Computed values

Compound & Space group & Case & Functional & Remark & Result \\
\hline
zirconium(IV) carbide (ZrC) & Fm-3m & added Sb atom, having taken the site of one C, which it pushed off & r²SCAN & - & net Bader charge of antimony -0.96 e; atomic magnetic moment of antimony 0 Bohr magnetons; defect relaxation volume 33.1 Å3; d$_{min}$(Sb-Zr) 2.61 Å; d$_{min}$(Sb-C) 2.75 Å \\
CoSi2 & Fm-3m & Sb migration by the vacancy mechanism, on Si's site, paired with a vacancy of Si & r²SCAN & - & Q$_{B}$(Sb, TS) from Bader charge analysis 0.32 e; Sb magnetic moment at the saddle point 0 Bohr magnetons; transition-state relaxation volume 6.8 Å3; shortest Sb-Co interatomic distance at the saddle point 2.40 Å; shortest Sb-Si interatomic distance at the saddle point 2.74 Å \\
Sb_i in amorphous Ni$_{50}$Zr$_{50}$ & - & relaxed from the largest voids, mean over sites & r²SCAN & a learned potential made the glass & electrons lost by Sb at the lowest-barrier hop's transition state (Bader analysis) -0.94 e; volume assigned to antimony by Bader partitioning at the transition state of the lowest-activation-energy hop 25.7 Å3; magnetic moment on Sb at the transition state for the lowest-energy-barrier hop 0 Bohr magnetons; distance between Sb and the closest neighboring atom at the saddle point of the lowest-barrier jump 2.48 Å \\
Mo3Si & Pm-3n & Sb migration by the vacancy mechanism, on Mo's site, paired with a vacancy of Mo & r²SCAN & - & Q$_{B}$(Sb, TS) from Bader charge analysis -0.60 e; Sb magnetic moment at the saddle point 0 Bohr magnetons; transition-state relaxation volume 4.2 Å3; shortest Sb-Mo interatomic distance at the saddle point 2.54 Å; shortest Sb-Si interatomic distance at the saddle point 3.21 Å \\